Computed values

Within r2SCAN, a (101) slab of vanadium gallium carbide (V6Ga2C) [I4/mmm] (film 4.4 angstroms in thickness) is found to have a workfunction of 4.20 eV.
Within PBEsol, the (100) surface of Mn5Al [Cmmm] (7.8 Å film) (remark: doubtful) is found to have a workfunction of 4.78 eV.
Within WC, a (010) slab of BaAg5Ga2 intermetallic [Immm] (film 11.3 angstroms in thickness) is found to have a workfunction of 3.32 eV.
The (001) surface of TaRh2 [I41/amd] (6.0 Å film) was studied in r2SCAN, where its workfunction equals 4.79 eV.
The (110) surface of Pd3In2Sb [Cmcm] (12.2 Å film) was studied in SOGGA, where its workfunction equals 4.40 eV.
A (11-20) slab of Co2AgCu intermetallic [R3m] (film 6.5 angstroms in thickness) was studied in r2SCAN, where its workfunction equals 4.26 eV.
A (010) slab of Zr2IrZn intermetallic [P2_1/m] (film 8.6 angstroms in thickness) was studied in r2SCAN, where its workfunction equals 3.94 eV.
Within HSE06, a (10-11) slab of Mg2Hf2Pt3 intermetallic [R-3m] (film 7.8 angstroms in thickness) is found to have a workfunction of 3.17 eV.
A (100) slab of barium iridium oxide (Ba2IrO4) [I4/mmm] (film 4.0 angstroms in thickness) was studied in r2SCAN, where its workfunction equals 2.61 eV.
Within LDA, the (110) surface of Rh3Cu4 [I4/mmm] (3.8 Å film) is found to have a workfunction of 5.22 eV.
Within PBEsol, a (100) slab of PtPd3Ni4 intermetallic [I4/mmm] (film 3.8 angstroms in thickness) is found to have a workfunction of 5.21 eV.
The (010) surface of Ca2AuGa [Amm2] (8.2 Å film) was studied in r2SCAN+D3(BJ)-ATM+SOC, where its workfunction equals 3.04 eV.
Within r2SCAN, a (110) slab of CrCo5Al4 intermetallic [P4/mmm] (film 8.0 angstroms in thickness) (remark: doubtful) is found to have a workfunction of 4.90 eV.
Within rSCAN, a slab cut parallel to the (100) plane of gallium antimonide (GaSb) (approx. thickness 14 Å, As instead of the outermost Sb) (remark: doubtful) is found to have a workfunction of 4.45 eV.
A slab cut parallel to the (010) plane of TaWMo2 intermetallic (thickness t ≈ 9 Å (ordered-cell indices), Ti substitution at the outermost Mo sites) was studied in r2SCAN, where its workfunction equals 4.78 eV.
Within N12, a slab cut parallel to the (10-10) plane of Zr6Ga2Al intermetallic (thickness t ≈ 13 Å (ordered-cell indices), Si substitution at the outermost Ga sites) is found to have a workfunction of 3.31 eV.
Within r2SCAN, a slab cut parallel to the (100) plane of NiAgZn4 intermetallic (thickness ≈ 13 Å, indexed as {001} in the underlying tetragonal cell, Cu substituted for the outermost Zn) is found to have a workfunction of 4.52 eV.
A (100) slab of NbMo2Al8 intermetallic [C2/m] (film 13.6 angstroms in thickness) was studied in HSE12s, where its workfunction equals 3.74 eV.
The (110) surface of Fe4Al3Si [P4/mmm] (9.9 Å film) was studied in PBEsol, where its workfunction equals 4.76 eV.
Within SG4, the (100) surface of Ni3Cu2Al5 [Cmmm] (8.1 Å film) is found to have a workfunction of 4.67 eV.
Within PBEsol+SOC, a (110) slab of NaCl-type AsTm (film 6.1 angstroms in thickness) is found to have a workfunction of 3.86 eV.
A (10-10) slab of IrAl2 intermetallic [P-62m] (film 12.3 angstroms in thickness) was studied in r2SCAN, where its workfunction equals 4.71 eV.
Within HSE06, the (110) surface of Zr4ZnIn [C2/m] (14.5 Å film) is found to have a workfunction of 3.73 eV.
Within HISS, a (001) slab of FeCo5Ga6 intermetallic [Immm] (film 6.0 angstroms in thickness) (remark: doubtful) is found to have a workfunction of 4.61 eV.